Calculated properties

formula  space group  system  functional  remark  isotropic hyperfine parameter a for ²⁷Al [MHz]  ²⁷Al anisotropic hyperfine constant b (A∥ = a + 2b) [MHz]
sapphire (Al2O3)  -  zirconium at the aluminum position, charge 0, spin 1/2, about C1 symmetry, nucleus: Al with 6 O at 1.84 to 2.01 Å, 3.5 Å from the atom with the most spin  DD-PBE0 on HSE06 geometries  the isotropic part lacks core polarization  23.7  1.39
wurtzite AlN  P63mc  magnesium at the aluminum position, charge 0, spin 1/2, about C3v symmetry, nucleus: Al with 4 N at 1.84 to 1.91 Å, 3.78 Å from the atom with the most spin, mean of 6 alike  DFT-HSE06  the isotropic part lacks core polarization  -1.58  0.28